compound	space group	functional	result	measured
iron digermanide	#69	DFT-PBEsol	density 8.101 g cm⁻³; mean nearest-neighbour distance 2.486 Å; a 4.872 Å; unit cell dimension b 8.219 Å; lattice parameter c 8.235 Å; mean bond length between the Ge site and its 15 nearest neighbours 2.865 Å	FeGe2 (tetragonal, I4/mcm): density = 7.7 g/cm³
V4CrW	#10	DFT-PBEsol	density 9.306 g cm⁻³; mean nearest-neighbour distance 2.540 Å; mean nearest-neighbour (NN) distance of chromium for a coordination number of 14 2.744 Å; mean nearest-neighbour (NN) distance of tungsten for a coordination number of 14 2.746 Å	-
LiRu	#187	DFT-PBEsol	density 6.821 g cm⁻³; mean nearest-neighbour distance 2.585 Å; a 2.585 Å; lattice parameter c 4.542 Å; mean bond length between the Ru site and its 12 nearest neighbours 2.652 Å	-
ordered Ba0.5Sr0.5CuAs	#164	DFT-r2SCAN	density 5.868 g cm⁻³; mean nearest-neighbour distance 2.761 Å; a 4.290 Å; lattice parameter c 8.910 Å; mean bond length between the Cu site and its 3 nearest neighbours 2.477 Å	-
aluminium sulphide	#9	DFT-r2SCAN	density 2.292 g cm⁻³; mean nearest-neighbour distance 2.224 Å; a 6.413 Å; unit cell dimension b 11.26 Å; lattice parameter c 6.360 Å; lattice parameter β (conventional cell) 108.7 °	Al2S3 (wurtzite, P63mc): density = 2.55 g/cm³
MnRe2FeB4	#6	DFT-r2SCAN	density 11.83 g cm⁻³; mean nearest-neighbour distance 2.028 Å; a 4.278 Å; unit cell dimension b 3.021 Å; lattice parameter c 5.715 Å; lattice parameter β (conventional cell) 90.03 °	-
Cs4H4TeSSe2	#8	DFT-PBEsol	density 3.583 g cm⁻³; mean nearest-neighbour distance 2.090 Å; a 9.300 Å; unit cell dimension b 11.67 Å; lattice parameter c 8.002 Å; lattice parameter β (conventional cell) 114.4 °	-
Cs2Sb2STe3	P1	DFT-r2SCAN	density 4.242 g cm⁻³; mean nearest-neighbour distance 2.874 Å; a 6.824 Å; unit cell dimension b 7.441 Å; lattice parameter c 7.632 Å; mean nearest-neighbour (NN) distance of cesium for a coordination number of 2 3.571 Å	-
IrRuPt2O8	#71	DFT-r2SCAN	density 10.43 g cm⁻³; mean nearest-neighbour distance 1.969 Å; a 6.312 Å; unit cell dimension b 6.384 Å; lattice parameter c 6.409 Å; mean nearest-neighbour (NN) distance of ruthenium for a coordination number of 6 1.976 Å	-
Ge2ZnS2Te	#156	DFT-PBEsol	density 5.253 g cm⁻³; mean nearest-neighbour distance 2.549 Å; a 3.841 Å; lattice parameter c 9.956 Å; mean bond length between the Zn site and its 3 nearest neighbours 2.349 Å	-
tribarium tungstate	#148	DFT-HSE06	density 6.255 g cm⁻³; mean nearest-neighbour distance 2.142 Å; a 10.29 Å; lattice parameter c 12.03 Å; mean nearest-neighbour (NN) distance of tungsten for a coordination number of 6 1.934 Å	-
hafnium dioxide	#60	DFT-r2SCAN	density 9.508 g cm⁻³; mean nearest-neighbour distance 2.036 Å; a 4.903 Å; unit cell dimension b 5.742 Å; lattice parameter c 5.223 Å; mean nearest-neighbour (NN) distance of hafnium for a coordination number of 6 2.095 Å	HfO2 (phase not stated): density = 10.108 g/cm³ (X-ray diffraction)
Ti2AuC MAX phase	-	DFT-r2SCAN	density 9.139 g cm⁻³; mean nearest-neighbour distance 2.302 Å; a 3.061 Å; lattice parameter c 13.64 Å; mean bond length between the Ti site and its 3 nearest neighbours 2.117 Å	-
Ga2AlBAs4	#156	DFT-r2SCAN	density 4.819 g cm⁻³; mean nearest-neighbour distance 2.313 Å; a 3.846 Å; lattice parameter c 12.82 Å; average As-site bond length (first coordination sphere) 2.367 Å	-
CaSr4	R-3m	DFT-r2SCAN	density 2.438 g cm⁻³; mean nearest-neighbour distance 4.047 Å; a 6.722 Å; lattice parameter c 20.39 Å; mean bond length between the Ca site and its 8 nearest neighbours 4.077 Å	-
Cd2PtAg	#123	DFT-r2SCAN	density 12.26 g cm⁻³; mean nearest-neighbour distance 2.878 Å; a 2.988 Å; lattice parameter c 8.008 Å; mean bond length between the Cd site and its 13 nearest neighbours 3.004 Å	-